DFT results

Within transition-state theory on optB88-vdW//r2SCAN+rVV10, the reaction N-H* + MoO2Cl2 → N-MoO2Cl* + HCl at a full inhibitor layer of butanoic acid (bound by nPrCOOH + NH2* → C4H7O2* + NH3; 4.3 per nm²), less one molecule per cell, on a-Si3N4 slab terminated by NH2 (4.3 nm⁻²) and NH (4.3 nm⁻²) (1.16 nm² periodic slab, gas held at 10 Pa) (remark: not checked against measurements; its edge-sharing tetrahedra may be unusually reactive; one patch of a glass that a learned potential made; the slab has a lower form; with estimated vibrations) is found to have a log10 of net reaction events per site per second at 250 °C, disregarding competing reactions of -5.4, a log10 of net reaction events per site per second at 400 °C, disregarding competing reactions of -4.4 and a log10 of net reaction events per site per second at 550 °C, disregarding competing reactions of -3.7.
SiO2 (space group P3121) (α-quartz structure, in shear on (0001) along [-12-10], other stresses relaxed) was studied in RPBE (remark: the same calculation in r2SCAN missed its lab check; the structure may change to another form before the highest stress; the functionals may not fail in the same way; the indices depend on the axes' setting, which may be turned 180° about c from the usual one; in r2SCAN an instability sets in before the peak), where its τ_ideal (true shear stress, first peak) equals 15.2 GPa.
An In atom (bonded to 3 C, and to O of the surface) of intact adsorbed InEt3 on bare amorphous InGaZnO4 (coverage 0.86 per nm²) was studied in HSE06 ΔSCF on r2SCAN+rVV10 geometries (remark: not checked against measurements; one small patch, and a learned potential made the glass; at best metastable, as a reacted form is lower), where its core-level In 3d5/2 binding-energy shift (relative to In bonded to 3 C in gaseous InEt3) equals -0.58 eV.
Within optB88-vdW//r2SCAN+rVV10, the reaction Mo(PhEt)2 → Mo(PhEt)* + PhEt (with further changes of bonds; Mo(PhEt)2 = bis(ethylbenzene)molybdenum) on H-capped silicon (100)-(2×1) surface, one H on each atom of the dimers (supercell area of 1.18 nm²) (remark: r2SCAN+rVV10 missed its lab check on barriers; a lower path may exist; a structure isn't fully relaxed; from a constrained structure, not a true saddle) is found to have an ETS relative to the separated reactants of 0.99 eV.
Within optB88-vdW//rev-vdW-DF2, the reaction Ru(dmbd)(CO)3* + O* → Ru(CH3C(CH)C(CH2)CH3)(CO)3* + OH* on Ru(10-11) (dmbd: 2,3-dimethylbutadiene) (remark: the same calculation in rev-vdW-DF2 missed its lab check) is found to have a ΔE‡ from the separately adsorbed reactants of 1.62 eV.
Within PBEsol ΔSCF on r2SCAN+rVV10 geometries, a C atom (bonded to H and 2 N; C-N 1.33 Å) of intact adsorbed 1,2,4-triazole on (-111)-oriented monoclinic HfO2 after surface hydroxylation (2.3 × 10¹⁴ terminal and 2.3 × 10¹⁴ bridging OH groups/cm²) (θ = 0.76 nm⁻²) (remark: its lab check passed, but had no case like this) is found to have a C 1s binding energy (referenced to the vacuum level of the adsorbate-free surface, calibrated to one measured line) of 292.02 eV.
Within RPBE, the Σ3 (44-5)/(-2-27) ATGB with a [1-10] tilt axis in bcc-Mo (remark: the same calculation in r2SCAN missed its lab check) is found to have an EGB of 0.832 J/m^2.
Cr on Al's site in α-Al2O3 (space group R-3c) (charge 0, spin 3/2, about C3 symmetry, nucleus: Al with 6 O at 1.85 to 1.97 Å, 3.49 Å from the atom with the most spin, mean of 3 alike) was studied in PBEsol on HSE06 geometries (remark: the isotropic part lacks core polarization), where its a_iso(²⁷Al) equals 2.42 MHz and its ²⁷Al anisotropic hyperfine constant b (A∥ = a + 2b) equals 0.57 MHz.